| crystal | space group | system | functional | remark | result |
|---|---|---|---|---|---|
| (100) tetragonal ordered Ga₀.₂Al₀.₈P surface | I4̄ | 17.4 Å film | HSE06@PBE | - | ionization potential (IP) 6.01 eV |
| SnSi5Ge5C | Pm | - | GGA-PBE | - | DOS within ~0.4 eV of E_F 0.120 states/eV per atom |
| (001) orthorhombic WPt surface | Pmma | 19.9 Å film | r2SCAN meta-GGA | - | DOS within ~0.2 eV of E_F 0.673 states/eV per atom |
| SnGeBi₂Sb₂Se₈ | - | two-dimensional (2D) nanosheet | GGA-PBEsol | - | E_form -0.28 eV/atom |
| ordered Mg₀.₂Zn₀.₈S | - | (112̄0)-oriented film, about 8 Å thick (on the ordered crystal's own axes), with Se for the outermost S | revPBE | - | computed band gap 2.55 eV |
| orthorhombic AgInSeS | I2₁2₁2₁ | - | SevenNet-0 (machine-learned potential) | - | formation energy referenced to the I4̄2d phases of AgInSe₂ and AgInS₂ 2.994 meV atom⁻¹ |
| orthorhombic ordered WSi₁.₅Ge₀.₅ | Amm2 | neutral Si-on-W antisite (SiW) (next to 2 Ge and 8 Si), 36-atom cell, from the pure elements | DFT-LDA | doubtful: it includes the strain energy of another functional's geometry | E_f 4.44 eV |
| HgZnS2 | P3m1 | - | GGA-PBEsol | - | E_form -0.49 eV/atom |